Simulation summary

Crystal; Symmetry; Functional; Result
iridium trifluoride (IrF3); R-3c; r2SCAN; "electric field gradient (EFG) Vzz at iridium nuclei -3.32 ×10²¹ V/m²; EFG asymmetry parameter η at the Ir site 0.00; size of the Ir NMR quadrupolar coupling CQ 65.6 MHz; highest zero-field quadrupole resonance frequency of the Ir nuclei 32.8 MHz"
Pd3Pt4Ta; I4/mmm; r2SCAN; "electric field gradient (EFG) Vzz at platinum nuclei -7.12 ×10²¹ V/m²; EFG asymmetry parameter η at the Pt site 0.16"